| Compound | Symmetry | Functional | Result |
|---|---|---|---|
| CoCe₂BaN₄ | No. 63 | DFT-HSE06 | calculated least direct gap 1.52 eV |
| GaInLa₂Se₅ | No. 36 | DFT-HSE06 | calculated least direct gap 1.00 eV; calculated band gap with spin-orbit coupling 0.90 eV |
| Co₂CsAsBr₈ | No. 148 | DFT-HSE06 | calculated least direct gap 3.26 eV |
| calcium chromate(V) | No. 5 | DFT-HSE06 | calculated least direct gap 2.33 eV |